Calculated properties

We ran r²SCAN on CsLiZn2Se3 (P2221) and found that its magnetic moment per atom is 0.00 μ_B/atom.